Relaxed structures from a DFT study of interstitial C near the interface of Al2O3 on 4H-SiC(0001)

They can include metastable forms and reference structures, such as a clean host or a free molecule. Learned potentials proposed many of the starting structures, and made any amorphous part.

A periodic cell (Al50C76H4O81Si75, charge -2), relaxed in r2SCAN:
286
Lattice="11.0974 0 0 -0.4268 11.0892 0 0.2194 0.2714 24.2736" pbc="T T T"
C 0.414 8.164 0.044
C 8.126 0.786 0.186
C 4.261 4.433 0.181
C 6.467 6.655 0.203
Si 0.707 9.995 0.204
C 5.134 1.498 0.347
C 10.327 3.098 0.26
C 7.295 3.727 0.254
C 3.446 7.535 0.322
C 8.652 8.904 0.269
C 5.547 9.615 0.262
C 2.199 2.315 0.391
C 1.286 5.261 0.411
C 9.449 5.975 0.441
C 2.523 10.365 0.652
Si 6.453 0.261 0.839
Si 8.603 2.51 0.823
Si 4.733 6.183 0.774
Si 6.87 8.398 0.815
Si 0.458 1.794 0.882
Si 5.583 3.247 0.86
Si 7.718 5.441 0.9
Si 1.71 7.047 0.86
Si 8.966 10.681 0.877
Si 3.442 1.015 1.027
Si 2.623 4.04 1.016
Si 9.912 7.705 0.959
Si 10.701 4.74 1.082
Si 3.902 9.192 1.056
C 1.306 10.561 1.726
C 4.756 6.22 2.732
C 6.934 8.427 2.746
C 6.489 0.291 2.772
C 0.481 1.817 2.803
C 8.611 2.52 2.763
C 5.619 3.277 2.777
C 7.748 5.476 2.801
C 1.781 6.975 2.79
C 9.922 7.713 2.831
C 9.072 10.659 2.774
C 3.55 1.093 2.896
C 2.631 4.016 2.871
C 10.732 4.755 2.914
C 3.948 9.179 2.91
C 1.019 9.877 3.047
Si 1.803 0.571 3.382
Si 9.895 1.306 3.42
Si 6.904 2.027 3.388
Si 9.012 4.236 3.449
Si 6.039 4.995 3.404
Si 3.063 5.75 3.425
Si 8.197 7.204 3.413
Si 5.227 7.933 3.417
Si 7.349 10.159 3.395
Si 3.942 2.793 3.473
Si 0.915 3.508 3.478
Si 0.091 6.488 3.473
Si 2.256 8.655 3.533
Si 10.361 9.436 3.451
Si 4.368 10.919 3.476
C 9.893 1.302 5.33
C 6.902 2.034 5.309
C 9.027 4.249 5.345
C 6.048 5 5.315
C 3.067 5.746 5.335
C 8.197 7.212 5.321
C 5.219 7.938 5.329
C 10.327 9.439 5.345
C 7.339 10.162 5.309
C 1.792 0.6 5.358
C 3.93 2.796 5.362
C 0.931 3.52 5.365
C 0.087 6.481 5.363
C 2.233 8.667 5.409
C 4.349 10.909 5.365
Si 6.484 0.307 5.944
Si 8.603 2.523 5.95
Si 5.636 3.277 5.949
Si 7.755 5.491 5.946
Si 6.916 8.44 5.948
Si 0.948 9.946 5.949
Si 9.042 10.665 5.946
Si 3.485 1.063 5.962
Si 0.512 1.789 5.967
Si 2.641 4.018 5.964
Si 10.742 4.749 5.965
Si 4.777 6.227 5.956
Si 1.792 6.959 5.996
Si 9.899 7.717 5.958
Si 3.939 9.176 5.977
C 6.477 0.304 7.836
C 8.594 2.528 7.848
C 5.636 3.279 7.843
C 7.758 5.495 7.838
C 9.891 7.713 7.842
C 6.902 8.443 7.845
C 9.034 10.666 7.839
C 3.494 1.054 7.853
C 0.497 1.789 7.861
C 2.636 4.011 7.858
C 10.737 4.745 7.857
C 4.771 6.227 7.852
C 1.782 6.949 7.881
C 3.925 9.18 7.872
C 0.935 9.916 7.851
Si 8.169 0.796 8.467
Si 5.203 1.547 8.455
Si 2.212 2.281 8.474
Si 10.305 3.011 8.469
Si 7.333 3.785 8.486
Si 4.348 4.501 8.473
Si 1.347 5.227 8.496
Si 9.462 5.995 8.477
Si 6.482 6.716 8.486
Si 3.491 7.455 8.495
Si 0.498 8.19 8.485
Si 8.605 8.939 8.473
Si 5.628 9.673 8.498
Si 2.636 10.421 8.482
Si -0.348 11.142 8.468
C 5.196 1.558 10.328
C 8.143 0.788 10.364
C 2.214 2.285 10.384
C 10.287 2.995 10.353
C 7.335 3.802 10.411
C 4.342 4.495 10.372
C 1.339 5.209 10.402
C 9.47 6.008 10.353
C 6.481 6.71 10.377
C 3.476 7.451 10.397
C 0.498 8.173 10.386
C 8.592 8.943 10.354
C 5.612 9.67 10.409
C 2.629 10.426 10.385
C 10.745 11.124 10.36
Si 0.492 1.771 10.936
Si 8.572 2.507 10.925
Si 9.015 10.659 10.944
Si 6.429 0.314 11.011
Si 3.502 1.066 10.973
Si 5.629 3.271 10.963
Si 2.636 4.006 10.972
Si 10.7 4.732 10.982
Si 4.78 6.224 10.986
Si 1.766 6.926 10.994
Si 9.872 7.728 11.002
Si 6.892 8.43 11.034
Si 3.901 9.178 10.994
Si 0.929 9.892 10.99
Si 7.798 5.546 11.067
H 0.524 1.729 12.412
H 4.75 6.19 12.478
O 3.627 1.143 12.647
O 8.438 2.425 12.585
O 5.591 3.18 12.636
O 10.568 4.664 12.564
O 6.915 8.288 12.632
O 3.795 9.279 12.642
O 0.921 9.707 12.637
O 9.07 10.726 12.582
O 6.214 0.414 12.651
O 2.771 4.013 12.652
O 8.001 5.701 12.703
O 1.834 6.873 12.657
O 9.747 7.896 12.657
Al 4.272 10.857 13.524
Al 3.975 2.869 13.59
Al 8.095 7.419 13.609
Al 6.887 2.294 13.742
Al 9.323 4.103 13.682
Al 2.016 8.486 13.704
Al 9.559 1.041 13.789
Al 10.138 9.416 13.75
Al 2.56 5.426 13.943
O 10.314 2.621 14.159
O 10.48 11.112 14.443
O 7.957 1.005 14.637
O 5.063 1.86 14.645
O 7.699 3.739 14.582
O 2.722 10.136 14.62
O 2.902 7.086 14.729
O 8.67 8.881 14.667
O 2.036 1.697 14.847
O 3.91 4.359 14.754
O 0.463 8.717 14.78
Al 1.116 11.057 14.846
O 1.245 4.577 14.935
Al 0.71 2.827 15.052
O 9.713 5.235 15.062
O 5.183 10.397 15.121
O 7.549 6.807 15.27
Al 7.833 5.109 15.73
Al 6.67 11.159 15.813
Al 0.107 5.528 15.936
Al 3.861 9.586 16.076
Al 4.678 1.373 16.291
Al 8.072 8.361 16.285
Al 4.406 4.377 16.444
Al 2.888 7.169 16.489
O 11.012 2.421 16.633
O 1.01 6.876 16.618
Al 0.387 8.603 16.613
O 0.631 10.638 16.584
O 6.188 4.338 16.715
O 4.563 8.004 16.789
O 6.338 1.351 16.872
O 2.336 8.865 16.876
O 7.357 10.007 16.935
O 3.487 11.073 17.04
O 9.691 8.429 17.126
O 4.014 2.765 17.19
O 3.241 5.534 17.247
O 8.748 5.045 17.305
Al 0.266 0.921 17.466
Al 6.819 2.9 17.642
O 0.246 4.747 17.569
Al 9.945 3.596 17.674
O 7.187 7.486 17.808
O 8.498 2.539 17.866
Al 1.941 10.436 17.87
O 1.852 1.079 18.321
Al 1.795 5.216 18.323
O 10.094 0.219 18.409
Al 8.474 6.403 18.395
Al 5.401 7.772 18.372
O 0.583 8.962 18.578
Al 3.213 2.143 18.657
Al 7.132 10.285 18.727
Al 9.918 8.885 18.926
O 5.552 9.536 18.985
O 2.254 3.616 19.116
Al 9.126 1.467 19.281
O 10.41 2.842 19.25
O 6.184 3.342 19.32
O 9.726 7.141 19.393
O 2.582 10.006 19.449
O 7.326 0.826 19.483
O 4.539 1.13 19.548
O 5.491 6.218 19.483
O 1.598 6.404 19.624
O 3.728 7.842 19.553
Al 1.954 8.264 19.64
O 8.326 9.38 19.65
O 8.153 5.341 19.787
Al 4.22 10.4 19.785
Al 0.808 3.106 20.043
Al 6.511 4.929 20.012
Al 5.993 1.939 20.422
Al 4.404 6.832 20.797
O 9.562 0.949 20.945
O 1.299 1.685 20.894
Al 9.335 6.186 20.927
O 10.436 9.597 21.091
O 0.633 4.352 21.208
Al 11.261 0.309 21.407
Al 1.453 5.993 21.438
O 4.33 2.631 21.528
O 1.722 8.296 21.472
Al 8.523 9.188 21.455
O 3.378 5.574 21.585
O 4.291 10.217 21.574
O 10.846 6.742 21.733
O 8.192 7.371 21.655
O 7.244 2.254 21.8
O 6.442 5.04 21.824
O 5.605 7.785 21.757
Al 2.789 1.567 21.901
O 7.184 10.281 22.008
O 9.203 4.632 22.067
O 1.747 10.983 22.151
Al 2.744 9.532 22.348
Al 8.458 0.852 22.408
Al -0.019 8.379 22.385
Al 6.797 6.741 22.524
Al 7.647 3.86 22.575
Al 3.886 4.108 22.599
Al 5.6 9.479 22.574
Al 10.838 4.27 22.772
O 10.622 0.795 22.969
O 9.325 9.105 23.13
O 2.582 2.797 23.183
O 1.238 5.331 23.248
O 3.689 8.316 23.222
H 5.333 1.75 23.523
H 9.716 6.281 23.626
C 11.168 0.481 24.242

A periodic cell (Al50C76H4O81Si75, charge -1, net moment 1 μB), relaxed in r2SCAN:
286
Lattice="11.0974 0 0 -0.4268 11.0892 0 0.2194 0.2714 24.2736" pbc="T T T"
Si 0.752 10.014 0.092
C 8.132 0.798 0.169
C 4.263 4.45 0.171
C 6.47 6.674 0.195
C 10.325 3.123 0.272
C 7.296 3.74 0.251
C 3.451 7.579 0.307
C 8.656 8.926 0.255
C 5.551 9.635 0.268
C 5.138 1.508 0.352
C 2.202 2.335 0.396
C 1.291 5.282 0.4
C 9.454 5.997 0.432
Si 6.464 0.271 0.843
Si 8.603 2.525 0.819
Si 4.737 6.208 0.762
Si 1.711 7.079 0.824
Si 6.878 8.417 0.812
C 2.499 10.387 0.76
Si 0.453 1.844 0.877
Si 5.585 3.269 0.86
Si 7.723 5.461 0.894
Si 9.928 7.733 0.931
Si 8.984 10.699 0.859
Si 3.462 1.058 1.042
Si 2.629 4.067 1.009
Si 10.706 4.769 1.079
Si 3.919 9.22 1.075
C 1.306 10.27 1.704
C 4.759 6.244 2.724
C 6.942 8.446 2.743
C 6.489 0.314 2.774
C 0.514 1.806 2.801
C 8.621 2.536 2.76
C 5.62 3.292 2.776
C 7.755 5.496 2.794
C 1.781 7.024 2.775
C 9.944 7.746 2.814
C 9.074 10.68 2.766
C 3.513 1.109 2.908
C 2.634 4.046 2.866
C 10.74 4.773 2.911
C 3.958 9.198 2.926
C 1.036 9.954 3.076
Si 9.898 1.319 3.419
Si 6.912 2.046 3.393
Si 9.018 4.256 3.447
Si 6.043 5.016 3.402
Si 3.066 5.784 3.421
Si 8.21 7.228 3.406
Si 5.24 7.95 3.424
Si 7.352 10.177 3.396
Si 1.811 0.631 3.541
Si 3.941 2.823 3.479
Si 0.925 3.529 3.476
Si 0.1 6.513 3.469
Si 10.353 9.466 3.464
Si 4.374 10.937 3.487
Si 2.275 8.681 3.56
C 9.899 1.318 5.33
C 6.907 2.051 5.309
C 9.032 4.266 5.341
C 6.051 5.018 5.312
C 3.07 5.765 5.332
C 8.205 7.23 5.315
C 5.226 7.954 5.332
C 7.344 10.18 5.309
C 1.795 0.61 5.415
C 3.933 2.811 5.365
C 0.935 3.532 5.362
C 0.094 6.499 5.359
C 2.239 8.684 5.425
C 10.331 9.457 5.353
C 4.354 10.929 5.372
Si 7.76 5.508 5.945
Si 6.493 0.325 5.951
Si 3.507 1.083 5.991
Si 0.501 1.816 5.992
Si 8.607 2.542 5.953
Si 5.643 3.296 5.953
Si 2.645 4.036 5.968
Si 10.745 4.767 5.966
Si 4.781 6.243 5.96
Si 1.796 6.971 6.006
Si 9.903 7.73 5.963
Si 6.923 8.456 5.952
Si 3.949 9.191 5.991
Si 0.947 9.943 5.987
Si 9.044 10.682 5.955
C 6.482 0.319 7.838
C 8.599 2.542 7.848
C 5.64 3.293 7.843
C 7.762 5.51 7.835
C 9.895 7.726 7.843
C 6.908 8.458 7.845
C 9.039 10.681 7.844
C 3.5 1.069 7.866
C 0.5 1.804 7.871
C 2.64 4.026 7.858
C 10.741 4.758 7.856
C 4.774 6.241 7.852
C 1.786 6.962 7.886
C 3.931 9.195 7.879
C 0.938 9.927 7.869
Si 8.173 0.811 8.473
Si 5.211 1.563 8.464
Si 2.217 2.298 8.484
Si 10.306 3.027 8.476
Si 7.338 3.8 8.489
Si 4.353 4.516 8.477
Si 1.35 5.239 8.501
Si 9.465 6.007 8.479
Si 6.486 6.73 8.487
Si 3.496 7.468 8.502
Si 0.501 8.198 8.497
Si 8.609 8.952 8.478
Si 5.636 9.687 8.504
Si 2.643 10.432 8.496
Si -0.347 11.156 8.483
C 5.2 1.57 10.332
C 8.147 0.799 10.366
C 2.218 2.296 10.387
C 10.29 3.006 10.355
C 7.338 3.812 10.409
C 4.346 4.506 10.373
C 1.341 5.218 10.404
C 9.473 6.017 10.354
C 6.484 6.722 10.373
C 3.479 7.463 10.4
C 0.5 8.183 10.392
C 8.596 8.953 10.355
C 5.618 9.683 10.411
C 2.633 10.437 10.392
C 10.749 11.135 10.369
Si 0.496 1.783 10.944
Si 8.576 2.518 10.928
Si 9.018 10.668 10.948
Si 6.435 0.326 11.015
Si 3.506 1.076 10.978
Si 5.634 3.283 10.965
Si 2.639 4.017 10.974
Si 10.701 4.741 10.988
Si 4.784 6.236 10.989
Si 1.768 6.936 10.997
Si 9.873 7.736 11.005
Si 6.895 8.44 11.035
Si 3.908 9.189 11.001
Si 0.933 9.902 11.001
Si 7.798 5.556 11.067
H 0.532 1.744 12.418
H 4.757 6.199 12.48
O 3.627 1.151 12.649
O 8.443 2.433 12.585
O 5.596 3.186 12.636
O 10.564 4.662 12.568
O 6.913 8.295 12.632
O 3.811 9.293 12.645
O 0.927 9.713 12.647
O 9.068 10.726 12.585
O 6.221 0.43 12.655
O 2.774 4.014 12.651
O 7.99 5.709 12.7
O 1.829 6.877 12.656
O 9.745 7.896 12.658
Al 4.275 10.866 13.53
Al 3.989 2.872 13.583
Al 8.085 7.411 13.607
Al 6.888 2.28 13.737
Al 9.325 4.079 13.685
Al 2.006 8.471 13.711
Al 9.559 1.027 13.8
Al 10.126 9.406 13.755
Al 2.553 5.407 13.949
O 10.318 2.604 14.164
O 10.467 11.093 14.459
O 7.957 0.997 14.639
O 5.06 1.845 14.639
O 7.697 3.725 14.582
O 2.717 10.11 14.632
O 2.888 7.065 14.729
O 8.659 8.873 14.666
O 3.91 4.347 14.75
O 0.456 8.705 14.781
O 2.026 1.659 14.873
O 1.243 4.548 14.942
Al 1.104 11.024 14.853
Al 0.708 2.797 15.068
O 9.707 5.218 15.061
O 5.173 10.4 15.132
O 7.548 6.794 15.269
Al 7.836 5.094 15.724
Al 6.671 11.148 15.813
Al 0.1 5.501 15.935
Al 3.854 9.562 16.076
Al 4.673 1.338 16.28
Al 8.067 8.346 16.279
Al 4.404 4.353 16.439
Al 2.88 7.14 16.487
O 10.992 2.384 16.643
O 0.997 6.852 16.616
Al 0.375 8.579 16.61
O 0.616 10.602 16.594
O 6.184 4.32 16.716
O 4.561 7.973 16.762
O 6.331 1.332 16.874
O 2.334 8.834 16.896
O 7.364 9.998 16.933
O 9.683 8.415 17.126
O 3.483 11.044 17.06
O 4.004 2.738 17.172
O 3.234 5.503 17.243
O 8.745 5.019 17.306
Al 0.252 0.885 17.472
Al 6.81 2.882 17.636
O 0.24 4.711 17.566
Al 9.939 3.566 17.684
O 7.188 7.47 17.798
O 8.487 2.513 17.884
Al 1.926 10.404 17.881
O 1.838 1.046 18.324
Al 1.791 5.167 18.311
Al 5.403 7.741 18.337
Al 8.479 6.389 18.384
O 9.67 11.276 18.454
Al 3.201 2.113 18.629
O 0.575 8.94 18.578
Al 7.119 10.262 18.719
Al 9.904 8.888 18.92
O 5.541 9.506 18.942
O 2.249 3.573 19.117
Al 9.099 1.446 19.29
O 10.404 2.804 19.269
O 6.176 3.322 19.318
O 9.713 7.141 19.394
O 7.3 0.797 19.493
O 4.52 1.122 19.528
O 5.502 6.189 19.454
O 3.719 7.79 19.508
O 2.578 9.972 19.469
O 1.587 6.356 19.607
Al 1.95 8.208 19.588
O 8.308 9.367 19.659
Al 4.229 10.4 19.722
O 8.159 5.324 19.781
Al 6.519 4.907 19.997
Al 0.815 3.047 20.05
Al 5.95 1.929 20.419
Al 4.406 6.788 20.751
O 1.3 1.603 20.895
Al 9.325 6.174 20.916
O 9.493 0.94 20.982
O 10.437 9.601 21.083
O 0.653 4.296 21.22
Al 11.163 0.315 21.395
Al 1.452 5.956 21.415
O 1.724 8.242 21.424
O 4.321 2.598 21.533
Al 8.49 9.175 21.457
O 4.319 10.196 21.505
O 3.378 5.55 21.567
O 10.844 6.708 21.712
O 8.187 7.358 21.662
O 5.576 7.743 21.747
O 7.19 2.244 21.809
O 6.438 5.023 21.813
Al 2.78 1.534 21.921
O 7.136 10.253 22.011
O 9.201 4.611 22.064
Al 2.779 9.482 22.18
Al -0.016 8.356 22.338
O 1.815 10.944 22.277
Al 8.332 0.838 22.391
Al 6.784 6.724 22.515
Al 7.64 3.853 22.569
Al 3.887 4.095 22.587
Al 5.553 9.438 22.583
Al 10.838 4.26 22.767
O 10.71 0.868 22.981
O 9.312 9.137 23.114
O 2.583 2.788 23.187
O 1.241 5.329 23.242
O 3.723 8.415 23.22
H 5.32 1.759 23.529
H 9.723 6.29 23.617
C 0.64 8.442 24.24
C 11.205 0.508 24.257

A periodic cell (Al50C76H4O81Si75), relaxed in r2SCAN:
286
Lattice="11.0974 0 0 -0.4268 11.0892 0 0.2194 0.2714 24.2736" pbc="T T T"
C 8.136 0.81 0.154
C 7.295 3.749 0.244
C 4.265 4.461 0.162
C 6.474 6.687 0.189
C 8.661 8.944 0.248
C 5.132 1.504 0.347
C 10.323 3.148 0.277
C 3.458 7.615 0.301
C 5.559 9.649 0.27
C 2.204 2.349 0.401
C 1.296 5.302 0.392
C 9.462 6.022 0.424
Si 6.474 0.28 0.845
Si 8.603 2.539 0.814
Si 4.743 6.223 0.753
Si 1.718 7.103 0.812
Si 6.887 8.426 0.809
C 2.487 10.386 0.822
Si 8.998 10.716 0.84
Si 0.447 1.885 0.877
Si 5.585 3.282 0.858
Si 7.729 5.476 0.887
Si 9.939 7.761 0.923
Si 2.634 4.089 1.007
Si 3.47 1.092 1.068
Si 10.71 4.795 1.075
Si 3.955 9.234 1.1
C 1.315 10.176 1.672
C 4.764 6.255 2.717
C 6.951 8.454 2.739
C 6.496 0.326 2.771
C 0.525 1.811 2.796
C 8.627 2.545 2.753
C 5.625 3.3 2.772
C 7.761 5.505 2.787
C 1.791 7.04 2.771
C 9.951 7.755 2.808
C 9.076 10.694 2.752
C 3.522 1.121 2.915
C 2.64 4.058 2.862
C 10.748 4.786 2.906
C 3.979 9.207 2.939
C 1.041 9.94 3.014
Si 9.898 1.327 3.416
Si 6.92 2.057 3.395
Si 9.023 4.266 3.445
Si 6.05 5.026 3.399
Si 3.074 5.794 3.422
Si 8.217 7.234 3.405
Si 5.257 7.951 3.432
Si 7.357 10.185 3.395
Si 1.828 0.669 3.543
Si 3.95 2.844 3.485
Si 0.933 3.545 3.475
Si 0.108 6.523 3.47
Si 10.332 9.473 3.456
Si 4.392 10.945 3.498
Si 2.309 8.68 3.568
C 9.901 1.323 5.322
C 6.911 2.057 5.306
C 9.037 4.27 5.335
C 6.055 5.022 5.307
C 3.076 5.769 5.329
C 8.21 7.234 5.31
C 5.232 7.957 5.333
C 10.335 9.46 5.341
C 7.349 10.184 5.304
C 1.794 0.592 5.395
C 3.935 2.814 5.365
C 0.941 3.533 5.357
C 0.1 6.503 5.355
C 2.242 8.689 5.42
C 4.362 10.933 5.372
Si 7.764 5.512 5.945
Si 6.502 0.331 5.955
Si 3.515 1.084 5.989
Si 0.499 1.817 5.987
Si 8.61 2.549 5.953
Si 5.648 3.301 5.956
Si 2.649 4.041 5.972
Si 10.749 4.77 5.966
Si 4.787 6.246 5.963
Si 1.8 6.972 6.008
Si 9.906 7.731 5.962
Si 6.93 8.46 5.954
Si 3.957 9.195 5.995
Si 0.945 9.935 5.992
Si 9.047 10.687 5.955
C 6.486 0.322 7.836
C 8.603 2.545 7.843
C 5.643 3.296 7.841
C 7.766 5.512 7.831
C 9.899 7.729 7.839
C 6.912 8.461 7.842
C 9.043 10.683 7.839
C 3.499 1.07 7.858
C 0.506 1.803 7.861
C 2.643 4.029 7.856
C 10.746 4.761 7.851
C 4.778 6.243 7.851
C 1.79 6.965 7.883
C 3.934 9.197 7.877
C 0.94 9.928 7.865
Si 8.177 0.814 8.473
Si 5.214 1.565 8.463
Si 2.22 2.301 8.482
Si 10.31 3.029 8.472
Si 7.342 3.802 8.489
Si 4.356 4.518 8.479
Si 1.353 5.242 8.502
Si 9.468 6.009 8.479
Si 6.49 6.732 8.488
Si 3.5 7.469 8.505
Si 0.503 8.199 8.499
Si 8.613 8.954 8.478
Si 5.64 9.69 8.505
Si 2.645 10.433 8.496
Si -0.344 11.157 8.482
C 5.202 1.57 10.329
C 10.295 3.006 10.349
C 8.15 0.8 10.363
C 2.22 2.298 10.381
C 7.341 3.813 10.406
C 4.349 4.508 10.373
C 1.344 5.22 10.402
C 9.476 6.018 10.351
C 6.487 6.723 10.37
C 3.483 7.465 10.401
C 0.503 8.185 10.39
C 8.599 8.954 10.352
C 5.62 9.685 10.409
C 2.635 10.438 10.389
C 10.753 11.137 10.366
Si 0.5 1.784 10.942
Si 8.58 2.518 10.926
Si 9.021 10.669 10.947
Si 6.438 0.327 11.014
Si 3.506 1.077 10.976
Si 5.637 3.283 10.964
Si 2.642 4.018 10.973
Si 10.703 4.741 10.986
Si 4.788 6.238 10.99
Si 1.771 6.937 10.997
Si 9.876 7.736 11.004
Si 6.898 8.441 11.034
Si 3.911 9.192 11.003
Si 0.935 9.903 11.003
Si 7.801 5.557 11.066
H 0.537 1.746 12.417
H 4.763 6.201 12.481
O 3.624 1.152 12.646
O 8.448 2.432 12.582
O 5.6 3.183 12.635
O 2.774 4.011 12.648
O 10.564 4.656 12.566
O 6.914 8.296 12.63
O 3.812 9.303 12.646
O 0.93 9.713 12.648
O 9.073 10.725 12.582
O 6.225 0.435 12.655
O 7.989 5.709 12.697
O 1.829 6.877 12.654
O 9.746 7.895 12.655
Al 4.275 10.875 13.535
Al 3.995 2.871 13.578
Al 8.083 7.405 13.604
Al 6.892 2.272 13.73
Al 9.329 4.065 13.684
Al 2.007 8.466 13.712
Al 9.561 1.019 13.803
Al 10.121 9.402 13.753
Al 2.549 5.396 13.95
O 10.321 2.594 14.165
O 10.459 11.082 14.469
O 7.957 0.991 14.638
O 5.051 1.826 14.634
O 7.698 3.715 14.581
O 2.715 10.096 14.646
O 3.911 4.34 14.746
O 2.879 7.055 14.732
O 8.656 8.868 14.663
O 0.457 8.708 14.781
O 2.019 1.634 14.894
O 1.244 4.531 14.947
Al 1.096 11.001 14.861
Al 0.708 2.778 15.075
O 9.706 5.206 15.06
O 5.164 10.403 15.146
O 7.551 6.787 15.269
Al 7.844 5.087 15.719
Al 6.672 11.144 15.812
Al 0.098 5.485 15.934
Al 3.846 9.55 16.084
Al 4.668 1.312 16.276
Al 8.065 8.339 16.272
Al 4.403 4.34 16.433
Al 2.872 7.123 16.489
O 0.986 6.843 16.614
Al 0.368 8.568 16.606
O 0.607 10.581 16.607
O 10.977 2.364 16.65
O 6.181 4.314 16.718
O 4.557 7.957 16.755
O 6.328 1.324 16.876
O 2.332 8.816 16.924
O 7.366 9.994 16.933
O 9.677 8.408 17.127
O 3.482 11.023 17.093
O 3.999 2.721 17.159
O 3.228 5.486 17.246
O 8.748 5.007 17.308
Al 0.241 0.867 17.477
Al 6.804 2.877 17.63
O 0.241 4.692 17.568
Al 9.94 3.551 17.694
O 7.192 7.465 17.795
O 8.481 2.507 17.902
Al 1.909 10.384 17.903
O 1.825 1.031 18.332
Al 1.791 5.135 18.313
Al 5.41 7.727 18.318
Al 8.488 6.387 18.375
O 9.672 11.257 18.486
Al 3.196 2.095 18.609
O 0.566 8.934 18.587
Al 7.107 10.252 18.714
Al 9.89 8.897 18.912
O 5.532 9.489 18.93
O 2.251 3.547 19.128
Al 9.08 1.437 19.293
O 10.412 2.773 19.282
O 6.166 3.318 19.316
O 5.5 6.186 19.441
O 9.707 7.149 19.401
O 7.282 0.784 19.498
O 4.509 1.12 19.515
O 3.701 7.78 19.507
O 2.558 9.967 19.518
O 1.574 6.328 19.605
Al 1.932 8.176 19.569
O 8.295 9.367 19.667
Al 4.225 10.403 19.686
O 8.159 5.324 19.778
Al 6.519 4.904 19.982
Al 0.829 2.998 20.062
Al 5.926 1.925 20.408
Al 4.4 6.769 20.732
O 1.316 1.53 20.904
Al 9.315 6.177 20.913
O 9.44 0.947 21.006
O 10.434 9.613 21.089
O 0.664 4.256 21.232
Al 11.086 0.323 21.384
Al 1.446 5.932 21.407
O 1.708 8.214 21.412
O 4.305 2.569 21.543
Al 8.467 9.169 21.458
O 4.317 10.218 21.48
O 3.374 5.536 21.558
O 10.837 6.697 21.721
O 8.175 7.357 21.664
O 7.147 2.246 21.814
O 6.428 5.023 21.804
O 5.545 7.733 21.752
Al 2.775 1.507 21.948
O 7.106 10.24 22.016
O 9.195 4.606 22.061
Al 2.792 9.452 22.08
Al -0.022 8.356 22.331
Al 8.25 0.837 22.38
O 1.819 10.89 22.446
Al 6.769 6.722 22.508
Al 7.629 3.856 22.559
Al 3.884 4.087 22.577
Al 5.522 9.432 22.587
Al 10.831 4.258 22.764
O 10.77 0.931 22.98
O 9.309 9.146 23.107
O 2.583 2.776 23.197
O 1.244 5.332 23.239
O 3.724 8.492 23.225
H 5.307 1.762 23.526
H 9.729 6.303 23.608
C 0.662 8.502 24.241
Si 1.045 10.369 24.244
C 11.229 0.541 24.262
